{"compound": "monoclinic zirconium(IV) oxide", "system": "point defect N_i, charge +2, spin 1/2, about C1 symmetry, nucleus: Zr with 7 O at 2.04 to 2.46 Å, 3.3 Å from the atom with the most spin", "method": "DD-PBE0 on HSE06 geometries", "quadrupole interaction constant eQV_zz/h for zirconium-91 [MHz]": -40.8, "site spin magnetisation (Voronoi-cell integration) [electrons]": 0.008}
{"compound": "HfZrO4", "space_group": "Pc", "system": "interstitial O next to interstitial O, polar orthorhombic phase, Hf and Zr in alternate (001) planes, charge -1, spin 1/2, about C1 symmetry, nucleus: Zr with 9 O at 2.04 to 2.82 Å, 2.1 Å from the atom with the most spin", "method": "r2SCAN on HSE06 geometries", "remark": "this charge is never the stable one", "quadrupole interaction constant eQV_zz/h for zirconium-91 [MHz]": 29.9, "site spin magnetisation (Voronoi-cell integration) [electrons]": -0.014}
{"compound": "zircon (ZrSiO4)", "system": "point defect V_Zr, charge -3, spin 1/2, about Cs symmetry, nucleus: Zr with 8 O at 2.10 to 2.31 Å, 4.22 Å from the atom with the most spin", "method": "DD-PBE0 on HSE06 geometries", "remark": "this charge is never the stable one; the state is in doubt", "quadrupole interaction constant eQV_zz/h for zirconium-91 [MHz]": -27.1, "site spin magnetisation (Voronoi-cell integration) [electrons]": 0.000}